| Formula | Symmetry | System | Theory | Result |
|---|---|---|---|---|
| Sc5IrIn4 | P4/mmm | (110) surface, 8.9 Å film | r²SCAN | spin polarization near the Fermi level 1.59 % |
| hexagonal WSi$_{2}$ | - | $\mathrm{Al_{Si}}$, 1 in 18 | r²SCAN | substitutional energy -0.45 eV |
| RbLaS2 (11-20) | R-3m, no. 166 | 4.3 Å thin film | r2SCAN+D4 | valence band maximum below the vacuum level 4.97 eV |
| ordered Zr$_{0.5}$Ti$_{0.5}$GeO$_{4}$ | P2, no. 3 | $\mathrm{v_{Ge}}^{0}$ (site 2 of 2), 24-atom cell | HSE | calculated widest DOS gap near the Fermi level E$_{F}$ 1.720 eV; calculated HOMO-LUMO gap 0.000 eV; net spin magnetisation per cell 4 μ_B; max. atomic spin moment m$_{s}$ 0.689 μ_B |
| NbMo$_{8}$ | I4/mmm, no. 139 | - | PET-OMAD-S (machine-learned potential) | E$_{f}$ -0.03 eV atom⁻¹ |
| Ta17VN9 | Cm | - | GGA-PBEsol | N(E) within ~0.4 eV of E$_{F}$ 0.393 states/eV per atom |
| FrNa$_{2}$SbS$_{4}$ | I$\bar{4}$2m, no. 121 | (100) facet, 7.3 Å film | HSE | E$_{surf}$ 0.20 J m⁻² |
| In$_{5}$Ga$_{2}$AsSb$_{6}$ | Cm, no. 8 | - | r²SCAN | unit-cell edge length a 19.60 Å; b lattice parameter 4.507 Å; lattice parameter c 11.03 Å; ∠(a, c) of the conventional cell 111.8 degrees |